r2SCAN+rVV10 gives a parallel bilayer of GaS with its upper layer shifted 5/12 of the cell's long diagonal from AbbA AbbA stacking (at +2% biaxial strain, sites lettered from the bottom, anions in capitals, AbbA BccB is at 1/3) (remark: not checked against measurements) an energy relative to AbbA BccB stacking of 8.47 meV per unit cell, an interlayer spacing between the facing atomic planes of 3.234 Å and an electrostatic potential step (vacuum above minus below) of -2.8 mV.